First-principles data

- rhombohedral sodium lutetium sulfide NaLuS2 (R-3m), sodium-on-lutetium antisite defect (Na_Lu), under the most favorable growth conditions for the defect: r²SCAN with HSE06 band edges (remark: further charges may be stable) formation energy with Fermi level at valence band top (charge 0) 2.06 eV, formation energy with Fermi level at valence band top (charge -1) 2.31 eV, formation energy with Fermi level at valence band top (charge -2) 3.11 eV